Calculated properties

## (110)-oriented L21 Ru2VGa surface
r2SCAN+rVV10 results
work function φ: 4.8 eV

## Cu9O2 (space group C2/m)
SCAN results
calculated band-gap energy: 0.0 eV

## Hf3GeO2(AsO4)4 (space group Cm)
DFT-HSE06 results
calculated minimum direct band gap: 4.89 eV
calculated band gap with SOC: 4.88 eV

## Sc4Te5 (space group I4/m)
DFT-r2SCAN results
ΔHf: -1.4 eV per atom

## LiMg4Zn2AlTe8 (space group I-4m2)
DFT-r2SCAN results
ΔHf: -0.8 eV per atom

## NbW3Mo2 (space group Imma), (130) surface
DFT-r2SCAN results
work function φ: 4.1 eV

## SrMgSbBr (space group R-3m)
r2SCAN+rVV10 results
ΔHf: -1.5 eV per atom

## (0001)-oriented NaCeZr2N4 surface (space group R-3m)
DFT-PBEsol results
work function φ: 1.9 eV